First-principles data

- AlPS$_{2}$Te$_{2}$ (space group C2), +3% biaxial (001) strain at constant perpendicular cell length: PBE+D3(BJ) lowest optical phonon frequency at Γ (imaginary shown as negative) 42.12 cm-1